First-principles data

DD-PBE0 on HSE06 geometries gives the (Li$_{Al}$ + Sc$_{Al}$) complex in w-AlN (charge -1, spin 1/2, about Cs symmetry, nucleus: N with 3 Al at 1.82 to 1.85 Å and 1 Li at 1.95 Å, 3.21 Å from the atom with the most spin, mean of 2 alike) (remark: the sign means little, as η is near 1) a quadrupole coupling eQVzz/h of ¹⁴N of 0.56 MHz.